Task: estimate the r2SCAN result for Sn3TiZr4O16 [Pmm2, #25].
Answer: mean electron mass 0.77 m_e

Q: What does r2SCAN give for Zn8Hg2S2Te5Se3 [C2, #5]?
A: The mean electron mass is 0.10 m_e.

Task: estimate the PBEsol+D3(BJ) result for RbIBr2 (rubidium dibromoiodate) [C2/m, #12].
Answer: mean electron mass 0.72 m_e

Q: What does r2SCAN give for MgBaS2 [Pmmn, #59]?
A: The mean electron mass is 0.49 m_e.